According to DFT-PBEsol, Cu2CdSnSSe3 (Cm) has a shear modulus (Hill average) of 22.38 GPa, a Young's modulus (Hill average) of 60.27 GPa, a highest zone-centre vibration of the computed cell of 304.9 cm⁻¹, a Poisson's ratio (Hill average) of 0.346, a longitudinal speed of sound in a polycrystal of 4.114 km/s and a transverse speed of sound in a polycrystal of 1.994 km/s.
At the PET-OMat-S+D3(BJ) (machine-learned potential) level, Ba2MnH7 (Cm) (remark: without LO-TO splitting) shows a top optical phonon of 1909 cm-1.
At the TASK level, rhombohedral HgBiAs (R3m, no. 160) shows a density of states within about 0.2 eV of the Fermi level of 0.176 states/eV per atom and a mean Fermi velocity of 7.285 10⁵ m/s.
At the r²SCAN+D3(BJ) level, trigonal Nb2SnSSe5 (P3m1, no. 156) shows a density of states within about 0.2 eV of the Fermi level of 0.510 states/eV per atom.
At the DFT-PBEsol level, hexagonal TaZrCGe (P-6m2, no. 187) shows an elastic constant C33 of 273.7 GPa, an elastic constant C44 of 147.2 GPa, a Poisson's ratio (Hill average) of 0.351, a longitudinal speed of sound in a polycrystal of 5.245 km/s, a transverse speed of sound in a polycrystal of 2.513 km/s and an elastic Debye temperature of 341.8 K.
At the PET-OMat-S (machine-learned potential) level, trigonal Nb2TiSiC4 (P3m1, no. 156) shows a volume of 13.2 Å³/atom.
According to DFT-r2SCAN, NbAuIn2 (P4/mmm) has a phonon-limited resistivity at 300 K of 12.9 μΩ cm.
At the DFT-r2SCAN level, orthorhombic SnPbSeTe (Pmm2, no. 25) (remark: without LO-TO splitting) shows a top optical phonon of 128 cm-1.
At the r²SCAN+SOC level, tetragonal HfTiNbIn (P4mm, no. 99) shows an energy of formation of -0.19 eV/atom.
At the PET-OMAD-S (machine-learned potential) level, tetragonal MgLi2SnTe4 (I-4, no. 82) (under 2 GPa) shows a lowest optical phonon at the zone centre (negative if imaginary) of 26.69 cm⁻¹.
At the DFT (LDA) level, rhombohedral divanadium trisulfide (R-3c, no. 167) shows a density of states within about 0.2 eV of the Fermi level of 0.632 states/eV per atom.
At the DFT-PBEsol level, tetragonal iridium(IV) oxide (P42/mnm, no. 136) (shear strain of +3.38% between the [100] and [001] directions) shows a density of states within about 0.2 eV of the Fermi level of 0.477 states/eV per atom, an energy relative to the unstrained cell of 4.203 meV/atom and a shear stress of 3.795 GPa.